{"compound": "Si DB with three C nearest neighbours near the interface of SiO2/4H-SiC, polar faces", "system": "0.8 Å into the 4H-SiC from interface 1, the Si face, (0001), of 4H-SiC against SiO2, total charge -1, reaction: Si-H → bare Si + H in a nearby bond", "method": "HISS", "remark": "one path at one site in one model; more than one step, with one saddle converged; the same calculation in HSE06 missed its lab check", "energy of the transition state relative to the neutral passivated site alone and an electron at the conduction edge of 4H-SiC [eV]": 3.94}